Crystal & Space group & System & Theory & Result & measured \\
\hline
zinc-blende BP & F-43m & on the r2SCAN structure & G0W0 from PBE & calculated E_gap 2.03 eV & band gap 2.0 eV (adamantine, 300 K) \\
MnSiO3 & P21/c & - & r2SCANh & cell length a 9.548 angstrom; b 9.232 angstrom; unit-cell edge length c 5.322 angstrom; crystallographic angle β 102.51 ° & - \\